Crystal  Space group  System  Theory  Formation energy E_f [eV]
rhombohedral InScZnO4 (indium scandium zinc oxide)  R3m  neutral interstitial fluorine (F(i)), 28-atom cell, chemical potentials of the pure elements  r²SCAN  -0.99
Cd2Zn3S4Se  Cm  neutral S vacancy (next to 1 Cd and 3 Zn), 30-atom cell, from the pure elements  PET-OMat-S (machine-learned potential)  2.99